Computed values

DFT (LDA) gives BiGaTe2 in R-3m, rhombohedral (remark: doubtful: the gap is so narrow that the bands may be crossed or inverted) a calculated band gap of 0.11 eV.